Calculated properties

Within PBEsol+U+V (U and V by linear response), Ba2V3O9 (space group P21) (element: V) is found to have a highest PBEsol+U+V on-site magnetic moment of 0.73 Bohr magnetons.

Within DFT-r2SCAN, Vac_{N}[0] in Ca8Mn3N8 (space group C2/m) (N-rich) is found to have an E_f of 2.31 eV.

Within r²SCANh, Au8Sc7AlS16 (space group R-3m) (no spin) is found to have a ΔHf of -1.36 eV per atom.

Within DFT-r2SCAN, In2SnTe (space group I-42d) is found to have a calculated band gap Eg of 0.00 eV.

Within r²SCAN+rVV10, In2SbSe (space group I41/amd) is found to have a theoretical density of 6.87 g/cm3, a cohesive energy (E_coh) of 3.07 eV per atom and a N(EF) of 0.26 per eV per atom.

Within DFT-r2SCAN, Ag2ZnGeTeS3 (space group Cm) is found to have a theoretical density of 5.13 g/cm3, a decomposition energy ΔEd (compound minus competing phases) of 65 meV per atom and a cohesive energy (E_coh) of 3.15 eV per atom.

Within DFT-r2SCAN, RbHfF5 (space group Cmce) is found to have a theoretical density of 5.73 g/cm3, a decomposition energy ΔEd (compound minus competing phases) of -25 meV per atom and a cohesive energy (E_coh) of 5.51 eV per atom.

a (10-11)-oriented BaMg2P2 surface (space group P-3m1) was studied in HSE06, as a correction to r²SCAN+rVV10, where its HSE06 ionization potential equals 3.92 eV and its EA (HSE06) equals 2.14 eV.